Calculated properties

According to r2SCAN, Ni9Ti2Zr [R-3m, #166] has a plasma energy of 2.0 eV, a root mean square Fermi speed of 0.27 ×10⁶ m/s, a coupling weighted logarithmic mean phonon energy of 23 meV, a coupling weighted root mean square phonon energy of 27 meV, a lambda times mean square phonon energy of 61 meV² and a phonon energy below which half of lambda lies of 28 meV.
At the r²SCAN+rVV10 level, Sn2Cd2SbAs3 [C2, #5] (absolute temperature 600 K) shows a lattice thermal conductivity (a) of 2.3 W/(m K), a lattice thermal conductivity (b) of 2.2 W/(m K) and a lattice thermal conductivity (c) of 2.5 W/(m K).
At the HSE06 + spin-orbit coupling level, AlInCu2Se4 [I-42m, #121] shows a undoped conductivity over relaxation time (a, 600 K) of 6.2e-05 ×10¹⁸ per Ω m s, a undoped conductivity over relaxation time (a, 900 K) of 0.0050 ×10¹⁸ per Ω m s, a undoped conductivity over relaxation time (c, 600 K) of 5.4e-05 ×10¹⁸ per Ω m s and a undoped conductivity over relaxation time (c, 900 K) of 0.0043 ×10¹⁸ per Ω m s.
According to r²SCAN+rVV10, Au2BaSiSe4 [I222, #23] (absolute temperature 600 K) has a frequency below which heat is carried (50%) of 26 cm-1 and a frequency below which heat is carried (90%) of 72 cm-1.
According to r2SCAN, RbCO2N5 [Cc, #9] has a highest polar longitudinal frequency of 1569 cm-1.
At the r2SCAN level, PdSr4O6 [R-3c, #167] (absolute temperature 300 K) shows a cubic forces at classical thermal displacements percent of harmonic of 16, a four phonon percent of heat carrying phonons scattering of 6 and a tunnelling percent of conductivity of 10.
At the r2SCAN level, Ba3ZnB5O10(PO4) [Pmn21] shows a mean phonon frequency (Ba) of 98 cm-1, a mean phonon frequency (Zn) of 185 cm-1, a mean phonon frequency (B) of 891 cm-1, a mean phonon frequency (P) of 638 cm-1 and a mean phonon frequency (O) of 527 cm-1.
According to r²SCAN + spin-orbit coupling, HoSe2 [P4/nmm, #129] (remark: The undoped crystal's own electrons and holes change the coefficient by 10 μV/K or more up to 10²⁰ per cm³ at 300 K, up to 10²¹ at 600 K and up to 10²¹ at 900 K, and the second set's often at heavier doping and lower temperature too. Those values hang on the overlap, and on giving electrons and holes the same relaxation time. r2SCAN can close a real gap) has a undoped conductivity over relaxation time (a, 300 K) of 890 ×10¹⁸ per Ω m s, a undoped conductivity over relaxation time (a, 600 K) of 890 ×10¹⁸ per Ω m s, a undoped conductivity over relaxation time (a, 900 K) of 890 ×10¹⁸ per Ω m s, a undoped conductivity over relaxation time (c, 300 K) of 2.5 ×10¹⁸ per Ω m s, a undoped conductivity over relaxation time (c, 600 K) of 2.6 ×10¹⁸ per Ω m s and a undoped conductivity over relaxation time (c, 900 K) of 2.8 ×10¹⁸ per Ω m s.